Calculated properties

compound  symmetry  method  result
B2Pd5  C2/c  r²SCAN  second-order elastic constant C44 75.4 GPa; second-order elastic constant C55 64.0 GPa; second-order elastic constant C66 30.5 GPa; second-order elastic constant C15 4.8 GPa; second-order elastic constant C25 0.7 GPa; second-order elastic constant C35 -19.8 GPa
Al6OSi8Sr13  C2/m  r²SCAN  second-order elastic constant C11 84.3 GPa; second-order elastic constant C12 23.3 GPa; second-order elastic constant C13 26.1 GPa; second-order elastic constant C22 84.2 GPa; second-order elastic constant C23 21.1 GPa; second-order elastic constant C33 90.0 GPa
CuNdSe2  P2_1/c  r²SCAN  second-order elastic constant C46 -3.8 GPa
FeN2Ti4  Cmcm  r²SCAN  second-order elastic constant C11 454 GPa; second-order elastic constant C12 135 GPa; second-order elastic constant C13 108 GPa; second-order elastic constant C22 402 GPa; second-order elastic constant C23 142 GPa; second-order elastic constant C33 397 GPa
La5NiSn2  Pbam  r²SCAN  second-order elastic constant C44 36.8 GPa; second-order elastic constant C55 29.8 GPa; second-order elastic constant C66 18.7 GPa
SrFeCoSi2  I-4m2  r²SCAN  second-order elastic constant C11 189 GPa; second-order elastic constant C12 18.6 GPa; second-order elastic constant C13 36.4 GPa; second-order elastic constant C33 74.9 GPa; second-order elastic constant C44 71.5 GPa; second-order elastic constant C66 66.4 GPa
CdClO15Tl4V5  P4  r²SCAN  second-order elastic constant C16 1.8 GPa
orthorhombic CaF3K  Pnma  r²SCAN  second-order elastic constant C44 19.8 GPa; second-order elastic constant C55 31.6 GPa; second-order elastic constant C66 23.1 GPa
B4Co3Mn  Pm  r²SCAN  second-order elastic constant C11 470 GPa; second-order elastic constant C12 176 GPa; second-order elastic constant C13 176 GPa; second-order elastic constant C22 482 GPa; second-order elastic constant C23 228 GPa; second-order elastic constant C33 338 GPa
Li2PdP2O7  Imma  r²SCAN  second-order elastic constant C11 41.4 GPa; second-order elastic constant C12 21.6 GPa; second-order elastic constant C13 21.6 GPa; second-order elastic constant C22 156 GPa; second-order elastic constant C23 12.2 GPa; second-order elastic constant C33 32.0 GPa
Bi2FeO6Y  R3  r2SCAN+U  second-order elastic constant C11 159 GPa; second-order elastic constant C12 104 GPa; second-order elastic constant C13 33.4 GPa; second-order elastic constant C33 104 GPa; second-order elastic constant C44 28.4 GPa; second-order elastic constant C14 12.2 GPa
CoI2O6  P2_1  r²SCAN  second-order elastic constant C11 100 GPa; second-order elastic constant C12 24.9 GPa; second-order elastic constant C13 39.6 GPa; second-order elastic constant C22 28.5 GPa; second-order elastic constant C23 33.0 GPa; second-order elastic constant C33 100 GPa
MoTaW2  Immm  r²SCAN  second-order elastic constant C44 151 GPa; second-order elastic constant C55 103 GPa; second-order elastic constant C66 119 GPa
Hf3Co4Ge2Si2  Immm  r²SCAN  second-order elastic constant C11 289 GPa; second-order elastic constant C12 135 GPa; second-order elastic constant C13 89.5 GPa; second-order elastic constant C22 324 GPa; second-order elastic constant C23 99.8 GPa; second-order elastic constant C33 362 GPa
CaGeMg3N4  Cm  r²SCAN  second-order elastic constant C11 198 GPa; second-order elastic constant C12 67.6 GPa; second-order elastic constant C13 91.0 GPa; second-order elastic constant C22 253 GPa; second-order elastic constant C23 56.9 GPa; second-order elastic constant C33 201 GPa
B7CrNb3  Cmcm  r²SCAN  second-order elastic constant C11 544 GPa; second-order elastic constant C12 141 GPa; second-order elastic constant C13 153 GPa; second-order elastic constant C22 559 GPa; second-order elastic constant C23 151 GPa; second-order elastic constant C33 559 GPa